* transition state of the gas-phase protolysis Cu(iPr-amd) + CH3OH → Cu(CH3O) + HiPr-amd, singlet path; HiPr-amd: N,N'-diisopropylacetamidine, iPr-amd: N,N'-diisopropylacetamidinate: ωB97X-D3(BJ) imag. freq. (abs. value) 538 1/cm, q_Hirshfeld (first reactant fragment) 0.11 e
* AlF3 + Zn(C2H5)2 → Al(C2H5)F2 + Zn(C2H5)F TS (ligand exchange, gas phase), singlet path: ωB97X-D3(BJ) imag. freq. (abs. value) 69 1/cm, r(F–Zn) for the extra bond linking the two reactants 2.19 Å, order of the additional fluorine-zinc bond between the two reacting species from Mayer analysis 0.23, q_Hirshfeld (first reactant fragment) -0.28 e
* Rh(CH2CHCH2)(CO)2 + Si2H6 → RhH(CO)2 + CH2CHCH2SiH2SiH3 TS (ligand exchange, gas phase), singlet path, step 2 of 2: ωB97X-D3(BJ) imag. freq. (abs. value) 157 1/cm, r(Rh–Si) for the extra bond linking the two reactants 2.55 Å, order of the additional rhodium-silicon bond between the two reacting species from Mayer analysis 0.42, q_Hirshfeld (first reactant fragment) 0.17 e
* Si(OCH3)4 + Si2H6 → SiH(OCH3)3 + CH3OSiH2SiH3 TS (ligand exchange, gas phase), singlet path: ωB97X-D3(BJ) imag. freq. (abs. value) 173 1/cm, length of the additional Si–Si bond between the two reactants 2.79 Å, silicon–silicon Mayer bond order for the additional bond joining the two reactants 0.12, q_Hirshfeld (first reactant fragment) 0.11 e
* the transition state of the gas-phase reaction RuO4 + Si(OOH)(OSiH3)3 → RuO3(OOSi(OSiH3)3)(OH), singlet path; second reactant: a molecular model of a hydroperoxide; surface modeled: silica: ωB97X-D3(BJ) imag. freq. (abs. value) 990 1/cm, q_Hirshfeld (first reactant fragment) 0.14 e
* transition state of the gas-phase reaction Hf(CH3O)(MeCp)2(CH3) + Si(NH2)4 → Hf(NHSi(NH2)3)(CH3O)(MeCp)(CH3) + MeCpH, singlet path; second reactant: a molecular model of an amino group; surface modeled: silicon nitride; MeCpH: 1-methylcyclopentadiene: ωB97X-D3(BJ) (remark: another of the model's groups binds in the highest saddle, which may lie too low) imag. freq. (abs. value) 1483 1/cm, r(Hf–N) for the extra bond linking the two reactants 2.42 Å, order of the additional hafnium-nitrogen bond between the two reacting species from Mayer analysis 0.40, q_Hirshfeld (first reactant fragment) -0.16 e
* transition state of the gas-phase ligand exchange MoH2Cp2 + BCl3 → MoHCp2Cl + BHCl2, singlet path: ωB97X-D3(BJ) imag. freq. (abs. value) 278 1/cm, q_Hirshfeld (first reactant fragment) 0.54 e
* TiBr4 + SiH2Cl2 → TiHBr3 + SiHBrCl2 TS (ligand exchange, gas phase), singlet path: ωB97X-D3(BJ) imag. freq. (abs. value) 42 1/cm, r(Ti–Si) for the extra bond linking the two reactants 3.07 Å, order of the additional titanium-silicon bond between the two reacting species from Mayer analysis 0.22, q_Hirshfeld (first reactant fragment) 0.07 e
* transition state of the gas-phase ligand exchange MoCp2Cl2 + AlH3 → MoHCp2Cl + AlH2Cl, singlet path: ωB97X-D3(BJ) imag. freq. (abs. value) 582 1/cm, r(Mo–Al) for the extra bond linking the two reactants 3.59 Å, order of the additional molybdenum-aluminum bond between the two reacting species from Mayer analysis 0.14, q_Hirshfeld (first reactant fragment) 0.36 e
* transition structure for the gas-phase conversion of SiCl3(CH2CH2CH3) and HOSiH2OSiH2OH into SiCl2(CH2CH2CH3)(OSiH2OSiH2OH) and HCl, singlet path; second reactant: a molecular model of a pair of neighbouring silanols; surface modeled: silica: ωB97X-D3(BJ) imag. freq. (abs. value) 159 1/cm, q_Hirshfeld (first reactant fragment) -0.17 e
* the transition state of the gas-phase reaction CoCp(CO)2 + Si(NH2)4 → Co(NHSi(NH2)3)(CO)2 + CpH, singlet path; second reactant: a molecular model of an amino group; surface modeled: silicon nitride: ωB97X-D3(BJ) (remark: another of the model's groups binds in the highest saddle, which may lie too low) imag. freq. (abs. value) 1371 1/cm, r(Co–N) for the extra bond linking the two reactants 2.02 Å, order of the additional cobalt-nitrogen bond between the two reacting species from Mayer analysis 0.52, q_Hirshfeld (first reactant fragment) -0.22 e
* transition state of the gas-phase oxidative addition Ru(cymene) + NH3 → RuH(cymene)(NH2), singlet path; cymene: p-cymene: ωB97X-D3(BJ) imag. freq. (abs. value) 1200 1/cm, q_Hirshfeld (first reactant fragment) 0.08 e
* transition state on the gas-phase abstraction pathway from SiH(CH3)3 + H to Si(CH3)3 + H2, doublet path: ωB97X-D3(BJ) imag. freq. (abs. value) 959 1/cm, q_Hirshfeld (first reactant fragment) 0.07 e, net unpaired spin population on the atoms from the first reactant 0.42
* gas-phase TS for protolytic formation of MoO2(OOH)Cl from MoO2Cl2 and H2O2 with release of HCl, singlet path: ωB97X-D3(BJ) imag. freq. (abs. value) 702 1/cm, q_Hirshfeld (first reactant fragment) -0.07 e
* the transition state of the gas-phase reaction HfCpCl3 + cyclo[OSiH2OSiH2OSiH2OSiH2] → Hf(OSiH2OSiH2OSiH2OSiH2(cyclo[CHCHCHCHCH]))Cl3, singlet path; second reactant: a molecular model of a siloxane ring of four Si; surface modeled: silica: ωB97X-D3(BJ) (remark: another of the model's groups binds in the highest saddle, which may lie too low) imag. freq. (abs. value) 222 1/cm, r(Hf–O) for the extra bond linking the two reactants 2.28 Å, order of the additional hafnium-oxygen bond between the two reacting species from Mayer analysis 0.33, q_Hirshfeld (first reactant fragment) 0.09 e
* transition state of the gas-phase oxygen transfer Ir(EtCp) + N2O → IrO(EtCp) + N2, triplet path: ωB97X-D3(BJ) imag. freq. (abs. value) 502 1/cm, length of the shorter additional bond between the reactants (Ir-N) 2.17 Å, Ir–N Mayer bond order (shorter extra bond linking the reactants) 0.49, length of the longer additional bond between the reactants (Ir-N) 2.50 Å, MBO(Ir–N) for the longer additional inter-reactant bond 0.13, q_Hirshfeld (first reactant fragment) 0.28 e
* transition state of the gas-phase reaction Hf(CH3O)3Cp + cyclo[CH2SiH2CH2SiH2] → Hf(CH2SiH2CH2SiH2(cyclo[CHCHCHCHCH]))(CH3O)3, singlet path; second reactant: a molecular model of a carbosilane ring of two Si; surface modeled: a low-k organosilicate: ωB97X-D3(BJ) (remark: another of the model's groups binds in the highest saddle, which may lie too low) imag. freq. (abs. value) 139 1/cm, r(Hf–Si) for the extra bond linking the two reactants 2.90 Å, order of the additional hafnium-silicon bond between the two reacting species from Mayer analysis 0.26, r(Hf–H) for the extra bond linking the two reactants 2.23 Å, order of the additional hafnium-hydrogen bond between the two reacting species from Mayer analysis 0.17, r(C–Si) for the extra bond linking the two reactants 2.48 Å
* transition state for gas-phase addition of BH3 to WOCl4 to form WH(BH2O)Cl4, singlet path, step 2 of 2: ωB97X-D3(BJ) imag. freq. (abs. value) 96 1/cm, q_Hirshfeld (first reactant fragment) -0.08 e
* gas-phase TS for protolytic formation of Si(CH3)3(OCH3) from SiCl(CH3)3 and CH3OH with release of HCl, singlet path: ωB97X-D3(BJ) imag. freq. (abs. value) 167 1/cm, q_Hirshfeld (first reactant fragment) -0.21 e
* transition state of the gas-phase oxidative addition CoCp(CO) + HCl → CoHCpCl(CO), triplet path: ωB97X-D3(BJ) imag. freq. (abs. value) 610 1/cm, q_Hirshfeld (first reactant fragment) 0.20 e, net unpaired spin population on the atoms from the first reactant 2.02
* gas-phase TS for protolytic formation of Ga(C2H5)2(HCOO) from Ga(C2H5)3 and HCOOH with release of C2H6, singlet path: ωB97X-D3(BJ) imag. freq. (abs. value) 1127 1/cm, q_Hirshfeld (first reactant fragment) 0.02 e
* the transition state of the gas-phase oxygen transfer WOCl4 + CO → WCl4 + CO2, triplet path: ωB97X-D3(BJ) imag. freq. (abs. value) 151 1/cm, q_Hirshfeld (first reactant fragment) -0.08 e, net unpaired spin population on the atoms from the first reactant 1.83
* gas-phase TS for protolytic formation of MoO2(HCOO)Br from MoO2Br2 and HCOOH with release of HBr, singlet path: ωB97X-D3(BJ) imag. freq. (abs. value) 93 1/cm, q_Hirshfeld (first reactant fragment) 0.07 e
* transition state for gas-phase addition of H2O to MoOCl4 to form Mo(OH)2Cl4, singlet path: ωB97X-D3(BJ) imag. freq. (abs. value) 1360 1/cm, q_Hirshfeld (first reactant fragment) -0.05 e